{"formula": "Sc3Zr4N8", "sg": "#2", "xc": "r2SCAN", "elastic shear modulus [GPa]": 144, "modulus of elasticity in tension [GPa]": 351}
{"formula": "trigonal Li2ZrF6", "xc": "r2SCAN", "elastic shear modulus [GPa]": 41, "modulus of elasticity in tension [GPa]": 103}
{"formula": "ZrNiAl-type LaPdSn", "xc": "r2SCAN", "elastic shear modulus [GPa]": 41, "modulus of elasticity in tension [GPa]": 107}
{"formula": "FeAs2O6", "sg": "#162", "xc": "r2SCAN", "elastic shear modulus [GPa]": 70, "modulus of elasticity in tension [GPa]": 183}
{"formula": "LiTi4N4", "sg": "#87", "xc": "r2SCAN", "elastic shear modulus [GPa]": 134, "modulus of elasticity in tension [GPa]": 325}
{"formula": "PdSeO3", "sg": "#11", "xc": "r²SCAN+rVV10", "elastic shear modulus [GPa]": 14, "modulus of elasticity in tension [GPa]": 36}
{"formula": "ZrTa2Pd9", "sg": "#139", "xc": "r2SCAN", "elastic shear modulus [GPa]": 86, "modulus of elasticity in tension [GPa]": 228}
{"formula": "Mg4O3(OH)2", "sg": "#164", "xc": "r²SCAN+rVV10", "elastic shear modulus [GPa]": 80, "modulus of elasticity in tension [GPa]": 191}